Task: estimate the PBEsol result for Zn2BeTe3 (space group Cmc2_1, No. 36).
Answer: E_onset (α = 10 μm⁻¹) 2.796 eV, reflectance at 589 nm 30.33 %, RI at 589 nm 3.451, imaginary refractive index (589 nm) 0.012, RI at 193 nm 1.270 and imaginary refractive index (193 nm) 2.469

Task: estimate the r2SCAN+D3(BJ) result for Hf2TeSeH2Br2 (space group Pm, No. 6).
Answer: E_onset (α = 10 μm⁻¹) 2.339 eV, reflectance at 589 nm 29.96 %, RI at 589 nm 3.418, imaginary refractive index (589 nm) 0.034, RI at 193 nm 2.077 and imaginary refractive index (193 nm) 1.633

Q: What does optPBE-vdW give for Rb2SnH5F (space group I4mm)?
A: The E_onset (α = 10 μm⁻¹) is 4.606 eV, the reflectance at 589 nm is 8.132 %, the RI at 589 nm is 1.798, the imaginary refractive index (589 nm) is 0.000, the RI at 193 nm is 2.022 and the imaginary refractive index (193 nm) is 1.228.

Q: What does DSH give for AlLiRb2H6 (space group Fm-3m, No. 225)?
A: The E_onset (α = 10 μm⁻¹) is 6.903 eV, the reflectance at 589 nm is 7.693 %, the RI at 589 nm is 1.768, the imaginary refractive index (589 nm) is 0.000, the RI at 193 nm is 2.404 and the imaginary refractive index (193 nm) is 0.013.

Q: What does SCAN+rVV10 give for ZnGa2S2TeSe (space group P1) (+1.6% uniaxial strain along [001], other dimensions held)?
A: The E_onset (α = 10 μm⁻¹) is 2.681 eV, the reflectance at 589 nm is 26.03 %, the RI at 589 nm is 3.077, the imaginary refractive index (589 nm) is 0.133, the RI at 193 nm is 2.088 and the imaginary refractive index (193 nm) is 2.123.

Q: What does HLE16 give for Cu2C2N2SeS (space group P3m1, No. 156)?
A: The E_onset (α = 10 μm⁻¹) is 3.888 eV, the reflectance at 589 nm is 12.43 %, the RI at 589 nm is 2.089, the imaginary refractive index (589 nm) is 0.000, the RI at 193 nm is 1.890 and the imaginary refractive index (193 nm) is 0.623.

Task: estimate the mBJ result for Ba3As2S8 (space group P-3m1) (+0.75% biaxial strain in the (0001) plane).
Answer: E_onset (α = 10 μm⁻¹) 3.710 eV, reflectance at 589 nm 15.80 %, RI at 589 nm 2.320, imaginary refractive index (589 nm) 0.000, RI at 193 nm 2.589 and imaginary refractive index (193 nm) 1.673

In experiments on AgInTe2 (chalcopyrite, I-42d), the refractive index is 3.4.
Q: What does B1WC give for AgInTe2 (space group Pca21)?
A: The E_onset (α = 10 μm⁻¹) is 1.763 eV, the reflectance at 589 nm is 33.30 %, the RI at 589 nm is 3.407, the imaginary refractive index (589 nm) is 1.005, the RI at 193 nm is 1.732 and the imaginary refractive index (193 nm) is 2.106.

Task: estimate the LDA result for ZnHgMg2S4 (space group Cm, No. 8) (+3% isotropic strain within the (010) plane).
Answer: E_onset (α = 10 μm⁻¹) 2.601 eV, reflectance at 589 nm 21.85 %, RI at 589 nm 2.712, imaginary refractive index (589 nm) 0.320, RI at 193 nm 2.231 and imaginary refractive index (193 nm) 1.580

Q: What does HSEsol give for Ca3SrPo4 (space group Pm-3m, No. 221) (+1.5% (110) biaxial strain, out-of-plane dimension fixed)?
A: The E_onset (α = 10 μm⁻¹) is 3.009 eV, the reflectance at 589 nm is 23.00 %, the RI at 589 nm is 2.843, the imaginary refractive index (589 nm) is 0.001, the RI at 193 nm is 1.519 and the imaginary refractive index (193 nm) is 2.452.

In experiments on unstrained AgAlSe2 (chalcopyrite, I-42d), the refractive index is 2.47.
Task: estimate the HSE06 result for chalcopyrite AgAlSe2 (space group I-42d) (+1% uniaxial strain along [001]).
Answer: E_onset (α = 10 μm⁻¹) 3.839 eV, reflectance at 589 nm 18.50 %, RI at 589 nm 2.509, imaginary refractive index (589 nm) 0.001, RI at 193 nm 2.414 and imaginary refractive index (193 nm) 1.622

Task: estimate the MN15 result for LuSeO3F (space group P-1, No. 2).
Answer: E_onset (α = 10 μm⁻¹) 7.496 eV, reflectance at 589 nm 6.998 %, RI at 589 nm 1.719, imaginary refractive index (589 nm) 0.000, RI at 193 nm 1.957 and imaginary refractive index (193 nm) 0.000

Task: estimate the HSE06 result for Bi2PbO5 (space group Cmc21).
Answer: E_onset (α = 10 μm⁻¹) 3.005 eV, reflectance at 589 nm 18.76 %, RI at 589 nm 2.528, imaginary refractive index (589 nm) 0.000, RI at 193 nm 2.609 and imaginary refractive index (193 nm) 1.100

Q: What does mBJ give for SnZnCdO4 (space group P2/m, No. 10)?
A: The E_onset (α = 10 μm⁻¹) is 4.198 eV, the reflectance at 589 nm is 9.334 %, the RI at 589 nm is 1.880, the imaginary refractive index (589 nm) is 0.000, the RI at 193 nm is 1.988 and the imaginary refractive index (193 nm) is 0.395.

Q: What does HSE06 give for Al8GaInAs4Sb6 (space group Pm, No. 6)?
A: The E_onset (α = 10 μm⁻¹) is 2.593 eV, the reflectance at 589 nm is 32.07 %, the RI at 589 nm is 3.606, the imaginary refractive index (589 nm) is 0.128, the RI at 193 nm is 1.141 and the imaginary refractive index (193 nm) is 2.581.

Task: estimate the HSE06 result for PbS (space group I4/mmm, No. 139) (remark: doubtful).
Answer: E_onset (α = 10 μm⁻¹) 1.369 eV and imaginary refractive index (589 nm) 1.015